{"formula": "monoclinic HfO2", "case": "Ca_Hf-H_i associate, overall spin moment 1 μB when the defect charge is +2, 0 μB when it is +1", "xc": "DD-r²SCAN", "remark": "the same atoms are lower as another defect; from an extrapolated curve; such values missed their lab check", "reorganization energy in charge state +2, from the optimized geometry of charge state +1 [eV]": 1.23, "mean number of phonons emitted (Huang–Rhys factor) on relaxing in charge state +2 from the charge +1 geometry": 40}
{"formula": "Si-I", "case": "Bi_Si-Sb_Si associate, overall spin moment 0 μB when the defect charge is +2, 1 μB when it is +1", "xc": "DD-r²SCAN", "remark": "the pair isn't bound at some charges; such values missed their lab check", "reorganization energy in charge state +2, from the optimized geometry of charge state +1 [eV]": 0.04, "mean number of phonons emitted (Huang–Rhys factor) on relaxing in charge state +2 from the charge +1 geometry": 2.4, "ħΩ (charge +2, +2/+1 configuration coordinate) [meV]": 15, "reorganization energy in charge state +1, from the optimized geometry of charge state +2 [eV]": 0.03, "mean number of phonons emitted (Huang–Rhys factor) on relaxing in charge state +1 from the charge +2 geometry": 2.2, "ħΩ (charge +1, +2/+1 configuration coordinate) [meV]": 14}
{"formula": "4H-SiC", "case": "As_Si-P_C associate, C on h and Si on k, m = 0 μB at charge +2, m = 1 μB at charge +1, q = +2 in a metastable configuration", "xc": "HSE06", "remark": "the same atoms are lower as another defect; one charge is never the lowest (negative U); the pair isn't bound at some charges; such values missed their lab check", "reorganization energy in charge state +2, from the optimized geometry of charge state +1 [eV]": 0.73, "mean number of phonons emitted (Huang–Rhys factor) on relaxing in charge state +2 from the charge +1 geometry": 20, "ħΩ (charge +2, +2/+1 configuration coordinate) [meV]": 34, "ħΩ (charge +1, +2/+1 configuration coordinate) [meV]": 29, "spectral width of the emission at T = 0 K (h⁺ capture, initial q = +1) [eV]": 0.43}